Calculated properties

a-Al2O3 (7.2 OH/nm²), reaction [C2H5O]* + MoO2Cl2 → Cl* + [C2H5O]MoO2Cl at a full inhibitor layer of ethanol (bound by EtOH + OH* → C2H5O* + H2O; 5.4 per nm²), less one molecule per cell,, supercell area of 1.11 nm² by HSE06-D3(BJ)//r2SCAN+rVV10 (remark: not checked against measurements; one patch of a glass that a learned potential made; the slab has a lower form) → energy of the transition state with respect to the separated reactants -0.63 eV, transition-state energy relative to the adsorbed state 0.32 eV, reaction energy before product desorption, relative to the separated reactants -0.96 eV, reaction energy to the fully separated products, referenced to the separated reactants -0.39 eV